First-principles data

Formula & Space group & System & Theory & Remark & Result \\
\hline
gray As & R$\bar{3}$m & neutral interstitial helium atom, periodic cell with 32 atoms & PBEsol & - & density of states within about 0.4 eV of the Fermi level 0.144 states/eV per atom \\
Ge3Si3N8 & P-6 & neutral Ge-on-Si antisite, 28-atom cell & PBEsol & - & mean outward shift of the defect site's first shell of neighbours 0.077 Å; largest shift of a host atom 0.087 Å \\
CaPbTi$_2$O$_6$ & Pmm2 & - & PBE & - & volume 13.6 Å³ per atom \\
Ti2WMoS8 & P3m1 & Cl substituting for S (site 5 of 8), 1 in 24 & r2SCAN & doubtful & density of states within about 0.4 eV of the Fermi level 0.184 states/eV per atom \\